First-principles data

Compound  Symmetry  Case  Functional  Remark  Seebeck coefficient at 600 K (doping 1e+18 per cm³) [μV/K]  Seebeck coefficient at 600 K (doping 1e+19 per cm³) [μV/K]  Seebeck coefficient at 600 K (doping 1e+20 per cm³) [μV/K]  Seebeck coefficient at 600 K (doping 1e+21 per cm³) [μV/K]
CsIOF4  Pnma, #62  n-type conduction  HSE06 + SOC  The electrons are so heavy that they may hop rather than move in bands, which the calculation assumes  -757  -558  -360  -158